Simulation summary

## the aqueous cleavage of the Y-O bond of Y(OH)2(H2O)-OY(OH)2(H2O) (a cluster model of Y2O3) by acid hydrolysis with H3O⁺, 3 further explicit waters, etchant at 1 mol/L, hydrolysis
ωB97M-V/SMD//B3LYP-D4 results
remark: this method missed its lab check; includes the metal's uptake of water; the metal may hold too few waters; forms with a further bridge, which can be much lower, were left out
Gibbs energy of the transition state relative to the separated reactants (Y-O breaks, 25 °C): -91.1 kJ/mol
Gibbs energy of the product complex relative to the separated reactants (25 °C): -103.7 kJ/mol

## cleavage of the In-O bond of an In(OH)$_2$(H$_2$O)-OSn(OH)$_3$ model cluster (oxide of In, Ga, Zn or Sn, e.g. IGZO, ITO) by the anion OH⁻ in water, hydrolysis reaction, 3 additional explicit waters, etchant concentration 1 mol/L
ωB97M-V/SMD//B3LYP-D4 results
remark: this method missed its lab check; includes the metal's uptake of water; the metal may hold too few waters; forms with a further bridge, which can be much lower, were left out
Gibbs energy of the transition state relative to the separated reactants (In-O breaks and H transfer, 25 °C): -93.9 kJ/mol

## aqueous cleavage of the Sn-O bond of Sn(OH)3-OIn(OH)2(H2O) (a cluster model of an oxide of In, Ga, Zn or Sn, such as IGZO or ITO) by water, +3 explicit H2O, pure H2O, hydrolysis
ωB97M-V/SMD//B3LYP-D4 results
remark: this method missed its lab check; includes the metal's uptake of water; the metal may hold too few waters; forms with a further bridge, which can be much lower, were left out
Gibbs energy of the transition state relative to the separated reactants (Sn-O breaks, 25 °C): -52.3 kJ/mol
Gibbs energy of the product complex relative to the separated reactants (25 °C): -65.1 kJ/mol

## aqueous W–O hydrolysis (cluster: WO$_2$(OH)-OWO$_2$OH, model for: WO$_3$, reagent: H2O, assisting species: NH$_3$), hydrolysis reaction, 3 additional explicit waters, etchant concentration 1 mol/L
ωB97M-V/SMD//B3LYP-D4 results
remark: this method missed its lab check; the vibrations don't confirm a saddle; includes the metal's uptake of water; the metal may hold too few waters; forms with a further bridge, which can be much lower, were left out
Gibbs energy of the transition state relative to the separated reactants (W-O breaks, 25 °C): -37.8 kJ/mol

## Ge-Ge bond of the germanium cluster model GeH$_2$(GeH$_3$)-GeH$_3$ undergoing oxidation by H$_2$O$_2$ plus F⁻ in aqueous solution, 1 mol dm⁻³ preassociated etchant, 3 further water molecules treated explicitly, oxidation in one elementary step
ωB97M-V/C-PCM//B3LYP-D4 results
remark: this method missed its lab check
Gibbs energy of the transition state relative to the separated reactants (2 Ge-O bonds form, Ge-Ge breaks, O-O breaks and H transfer, 25 °C): 161.2 kJ/mol

## Ge-H bond oxidation by H$_2$O$_2$ with HCl in aqueous solution, GeH$_2$(SiH$_3$)-H cluster model of SiGe, 1 mol dm⁻³ preassociated etchant, 3 further water molecules treated explicitly, oxidation in one elementary step
ωB97M-V/SMD//B3LYP-D4 results
remark: this method missed its lab check; probably too high, as this functional overestimates saddles with a long O-O bond
Gibbs energy of the transition state relative to the separated reactants (Ge-O forms, H-O forms, Ge-H breaks and O-O breaks, 25 °C): 129.7 kJ/mol

## oxidation of the Ge-Ge bond in the Ge(SiH$_3$)$_2$(OH)-GeH$_3$ cluster (a model for SiGe) by CH3C(O)OOH in aqueous medium, oxidation by a one-step mechanism, 1 mol dm⁻³ etchant, 3 explicit water molecules added
ωB97M-V/C-PCM//B3LYP-D4 results
remark: this method missed its lab check
Gibbs energy of the transition state relative to the separated reactants (2 Ge-O bonds form, Ge-Ge breaks, O-O breaks and H transfer, 25 °C): 127.4 kJ/mol

## hydrolytic cleavage of the tantalum–oxygen bond of the Ta$_2$O$_5$ model compound TaO(OH)$_2$-OTaO(OH)$_2$ by H$_3$O⁺ in aqueous acid, hydrolysis reaction, 2 additional explicit waters, etchant concentration 1 mol/L
ωB97M-V/SMD//B3LYP-D4 results
remark: this method missed its lab check; no saddle was found, so a constrained structure stands in for it; includes the metal's uptake of water; the metal may hold too few waters; forms with a further bridge, which can be much lower, were left out
Gibbs energy of the transition state relative to the separated reactants (Ta-O breaks, 25 °C): -31.6 kJ/mol